DFT results

* PdNiSi2 (space group P21/m), neutral Ni interstitial, 32-atom cell: PBE maximum change in position of a host atom 0.231 Å
* Al4As3Sb (space group Pmm2, #25), neutral Sb self-interstitial, 32-site supercell: r2SCAN maximum change in position of a host atom 1.504 Å
* InAl2P2As (space group P3m1, #156), neutral interstitial O, 24-site supercell: PBEsol maximum change in position of a host atom 0.397 Å
* β-TiCl3, neutral interstitial C, 24-site supercell: PBE+D3(BJ) maximum change in position of a host atom 0.935 Å
* TiMoAl6 (space group C2/m, #12), neutral interstitial N, 24-site supercell: r2SCAN maximum change in position of a host atom 0.089 Å
* ThRu2B2 (space group Fddd, #70), neutral B self-interstitial, 30-site supercell: r2SCAN maximum change in position of a host atom 0.858 Å
* orthorhombic La2Ti2O7 (space group Cmc2_1, #36), neutral O self-interstitial, 44-site supercell: PBEsol maximum change in position of a host atom 0.815 Å
* MgMn3F8 (space group Immm), neutral O interstitial, 24-atom cell: PBE maximum change in position of a host atom 1.471 Å
* Cu (space group Fm-3m, #225), neutral interstitial H, 27-site supercell: PBE maximum change in position of a host atom 0.040 Å
* tetragonal GeAs, neutral Ge self-interstitial, 32-site supercell: PBE maximum change in position of a host atom 0.560 Å
* NiSi3P4 (space group I-42m, #121), neutral P self-interstitial, 32-site supercell: r2SCAN maximum change in position of a host atom 0.881 Å
* ilmenite-type ZnGeO3 (space group R-3), neutral Ge interstitial, 40-atom cell: PBE maximum change in position of a host atom 0.621 Å